Simulation summary

amorphous ternary oxide containing indium and gallium in a mole ratio of 3 to 1, In atom (bonded to 5 O; 3.85 Å from the defect) at interstitial H (charge -1; as H on metal; nearest metals In at 1.9 Å, In at 2.0 Å, Ga at 2.7 Å, In at 3.2 Å and In at 3.2 Å) by LAK on r2SCAN geometries (remark: such values missed their lab check, which had only other elements; a learned potential made the glass; usually not the lowest form at this charge; includes a lasting rearrangement of the glass; the sign means little, as η is near 1) → ¹¹⁵In quadrupolar coupling constant C_Q -165 MHz
amorphous ternary oxide containing indium and zinc in a mole ratio of 2 to 1, In atom (bonded to 5 O; 3.22 Å from the defect) at an O vacancy holding two H (charge +2; as one H on metal and a hydroxyl; the missing O was bonded to 3 In and 1 Zn; nearest metals In at 2.1 Å, In at 2.1 Å, In at 2.6 Å, Zn at 2.9 Å and In at 3.2 Å) by LAK on r2SCAN geometries (remark: such values missed their lab check, which had only other elements; a learned potential made the glass; the sign means little, as η is near 1) → ¹¹⁵In quadrupolar coupling constant C_Q 156 MHz
amorphous mixed oxide of indium, gallium and zinc in the atomic proportions 4:1:1, In atom (bonded to 5 O; 2.69 Å from the defect) at interstitial H (charge -1; as a hydroxyl; nearest metals In at 2.6 Å, In at 2.7 Å, In at 2.8 Å, Zn at 3.2 Å and In at 3.2 Å) by LAK on r2SCAN geometries (remark: such values missed their lab check, which had only other elements; a learned potential made the glass; it may ionize in a larger cell; metals trap two of the electrons, and in HSE06 such forms are almost never as stable as charge +1) → ¹¹⁵In quadrupolar coupling constant C_Q 189 MHz
amorphous ternary oxide containing indium and zinc in a mole ratio of 5 to 1, In atom (neighbours O at 2.15, 2.16, 2.18, 2.23 and 2.45 Å; H at 1.82 Å; nearest metal Zn at 3.06 Å; 1.82 Å from the defect) at an O vacancy holding one H (charge -1; as H on metal; the missing O was bonded to 3 In; nearest metals In at 1.7 Å, In at 1.9 Å, In at 2.3 Å, Zn at 3.0 Å and In at 3.8 Å) by r2SCAN (remark: such values missed their lab check, which had only other elements; a learned potential made the glass; it may ionize in a larger cell; metals trap two of the electrons, and in HSE06 such forms are almost never as stable as charge +1) → ¹¹⁵In quadrupolar coupling constant C_Q 172 MHz, ηQ 0.59
amorphous In-Ga-Zn oxide (In:Ga:Zn = 3:2:1), In atom (with a share of the trapped electrons; neighbours O at 2.10, 2.28 and 2.33 Å; H at 1.86 Å; nearest metal Ga at 2.60 Å; 1.84 Å from the defect) at an O vacancy with one H 2.3 Å away (charge -1; as H on metal; the missing O was bonded to 2 In and 2 Ga; the metals nearest to the vacant site are In at 1.8 Å, Ga at 2.2 Å, In at 2.4 Å, Ga at 2.4 Å and In at 2.8 Å) by LAK on r2SCAN geometries (remark: such values missed their lab check, which had only other elements; a learned potential made the glass; metals trap two of the electrons, and in HSE06 such forms are almost never as stable as charge +1) → ¹¹⁵In quadrupolar coupling constant C_Q -391 MHz, ηQ 0.40
amorphous mixed oxide of indium, gallium and zinc in the atomic proportions 1:4:1, In atom (bonded to 5 O at 2.07 to 2.14 Å), no defects, quench #6 by LAK on r2SCAN geometries (remark: such values missed their lab check, which had only other elements; a learned potential made the glass) → ¹¹⁵In quadrupolar coupling constant C_Q 243 MHz
amorphous In-Zn oxide (In:Zn = 1:2), In atom (bonded to 6 O; 3.92 Å from the defect) at an O vacancy (charge +2; the missing O was bonded to 2 In and 1 Zn; nearest metals In at 2.1 Å, Zn at 2.2 Å, In at 2.3 Å, Zn at 2.6 Å and Zn at 3.2 Å) by HSE06 on r2SCAN geometries (remark: such values missed their lab check, which had only other elements; a learned potential made the glass) → ¹¹⁵In quadrupolar coupling constant C_Q 212 MHz
amorphous mixed oxide of indium, gallium and zinc in the atomic proportions 3:1:1, In atom (with a share of the trapped electrons; neighbours O at 2.09, 2.17, 2.26 and 2.31 Å; nearest metal In at 2.85 Å; 1.78 Å from the defect) at an O vacancy (charge 0; the missing O was bonded to 4 In; nearest metals In at 1.8 Å, In at 1.9 Å, In at 2.3 Å, In at 2.8 Å and Zn at 3.8 Å) by r2SCAN (remark: such values missed their lab check, which had only other elements; a learned potential made the glass; the structure isn't a minimum in HSE06; includes a lasting rearrangement of the glass) → ¹¹⁵In quadrupolar coupling constant C_Q -279 MHz, ηQ 0.40
amorphous In-Ga-Zn oxide (In:Ga:Zn = 2:1:3), In atom (bonded to 6 O; 3.71 Å from the defect) at an O vacancy (charge +2; the missing O was bonded to 2 Ga and 2 Zn; nearest metals Ga at 1.9 Å, Zn at 2.4 Å, Ga at 2.4 Å, Zn at 2.5 Å and Zn at 3.6 Å) by r2SCAN (remark: such values missed their lab check, which had only other elements; a learned potential made the glass; includes a lasting rearrangement of the glass) → ¹¹⁵In quadrupolar coupling constant C_Q -186 MHz, ηQ 0.47
amorphous In-Ga oxide (In:Ga = 1:1), In atom (bonded to 6 O at 2.10 to 2.37 Å), defect-free, quenched sample 6 by r2SCAN with semicore states (remark: such values missed their lab check, which had only other elements; a learned potential made the glass) → ¹¹⁵In quadrupolar coupling constant C_Q -207 MHz
amorphous ternary oxide containing indium and gallium in a mole ratio of 2 to 1, In atom (bonded to 6 O at 2.09 to 2.27 Å), no defects, quench #4 by LAK on r2SCAN geometries (remark: such values missed their lab check, which had only other elements; a learned potential made the glass) → ¹¹⁵In quadrupolar coupling constant C_Q 213 MHz
am-InGaZnO4, In atom (bonded to 6 O and 1 H; to 6 O without the defect; 2.25 Å from the defect) at an O vacancy with one H 2.3 Å away (charge +1; as H on metal; the missing O was bonded to 1 In, 1 Ga and 2 Zn; the metals nearest to the vacant site are Ga at 2.0 Å, Zn at 2.2 Å, Zn at 2.4 Å, In at 3.0 Å and Ga at 3.1 Å) by HSE06 on r2SCAN geometries (remark: such values missed their lab check, which had only other elements; a learned potential made the glass) → ¹¹⁵In quadrupolar coupling constant C_Q 155 MHz